DFT results

According to r2SCAN+U, K2CuCl2F2 (Cmce) has an electric field gradient V_zz at K of 1.23 ×10²¹ V/m², a η_Q(K) of 0.00, a magnitude of the K quadrupole coupling constant of 1.79 MHz, a highest-frequency K NQR line of 0.897 MHz, an electric field gradient V_zz at Cu of -15.5 ×10²¹ V/m² and a η_Q(Cu) of 0.67.